Q: What does DFT (r2SCAN) give for YZnSn (No. 194)?
A: The electron phonon coupling lambda is 0.14, the three lowest branches share of lambda is 10 %, the superconducting temperature is 0.00 K, the superconducting temperature anisotropic is 0.00 K, the Sommerfeld coefficient with phonon enhancement is 1.2 mJ/(K² mol of formula units) and the states of both spins at Fermi level is 0.15 per eV per atom.

Task: estimate the r²SCAN+rVV10 result for defect chalcopyrite CdAl2Te4 (at a temperature of 300 K).
Answer: lattice thermal conductivity 3.6 W/(m K), isotopically pure lattice thermal conductivity 3.7 W/(m K), lattice thermal conductivity in 100 nm grains 2.0 W/(m K), lattice thermal diffusivity 3.0 mm²/s, isochoric heat capacity 1.21 MJ/(m³ K) and heat capacity weighted anharmonic linewidth percent of frequency 0.88